Computed values

LDA on rescaled PBEsol geometries predicts that the (6 5 1̄) face of W in Im3̄m, cubic (miscut from (110), without reconstruction) (remark: not checked against measurements) has a workfunction of 4.92 eV. r2SCAN meta-GGA predicts that a (100) slab of RuSi in Pm3̄m, cubic (17.5 Å thick slab with Ru- and Si-terminated faces, cleaved between planes 1.46 Å apart, relaxed in a (1×1) surface cell) (remark: r2SCAN probably overstates the clean faces' magnetism) has a workfunction (on the side cut with Ru outermost) of 4.23 eV and a workfunction (on the side cut with Si outermost) of 5.31 eV. RPBE on rescaled PBEsol geometries predicts that a (553) slab of NiSi₂ (fluorite structure, unreconstructed, terrace ending in a whole Si-Ni-Si layer, vicinal to (111), third lowest-energy edge termination in PBEsol at midway chemical potentials, whose least coordinated atom is Si with 4 neighbours, with 1 more Si atom per period than the crystal and its terraces would have) (remark: not checked against measurements) has a workfunction of 4.69 eV. LDA on rescaled PBEsol geometries gives the (557) surface of Pt in Fm-3m (unreconstructed, vicinal to (111)) (remark: not checked against measurements) a workfunction of 5.99 eV. In the lab, Pt (fcc, Fm-3m) shows a work function of 5.5 eV (polycrystal).